Calculated properties

ωB97X-D3(BJ) run on gaseous ZrF4(NH3)⁻, doublet, anion of: amminetetrafluorozirconium (remark: the ion is at best metastable) finished: shortest Zr-F distance (center to ligand) = 1.981 Å, longest Zr-F distance (center to ligand) = 2.027 Å, Zr-N distance = 2.443 Å, smallest F-Zr-F angle = 94 degrees, largest F-Zr-F angle = 160 degrees, smallest F-Zr-N angle = 73 degrees